Compound, Space group, Case, Theory, Formation energy [eV per atom], experiment
CF5Sm3, R3m, -, r²SCAN, -3.37, -
praseodymium zirconium nitride PrZrN2, R-3m, -, r²SCAN, -1.74, -
Cs2LiLuCl6, Fm-3m, -, r²SCAN, -2.44, -
Er-Pt compound Er3Pt4, R-3, -, r²SCAN, -1.38, -
FTeY, P4/nmm, -, r²SCAN, -2.84, -
Nb-In compound Nb2In5, P4/mbm, treated as non-magnetic, r²SCAN+rVV10, -0.15, -
K2CuP, Cmcm, -, r²SCAN+rVV10, -0.43, -
Mg-Hg compound MgHg2, Pnma, -, r²SCAN, -0.12, "MgHg2 (I4/mmm): formation enthalpy -60.5 kJ/mol (298 K, Knudsen effusion mass spectrometry)"